Calculated properties

At the r2SCAN level, Al₅NiSc (space group P4/mmm) shows a worst-axis resistivity scaling figure of merit ρ0 × λ of 29.5 ×10⁻¹⁶ Ω m².
At the r2SCAN+rVV10 level, Bi₂PdCa₆ (space group P-62m) shows a worst-axis resistivity scaling figure of merit ρ0 × λ of 113 ×10⁻¹⁶ Ω m² and a transport spin polarization of 8 %.
According to r2SCAN, Pt₂RhNi₇ (space group P-1) has a worst-axis resistivity scaling figure of merit ρ0 × λ of 10.7 ×10⁻¹⁶ Ω m² and a transport spin polarization of 13 %.
According to r2SCAN, In₂PdIrSr (space group P4/nmm) has a worst-axis resistivity scaling figure of merit ρ0 × λ of 24.1 ×10⁻¹⁶ Ω m².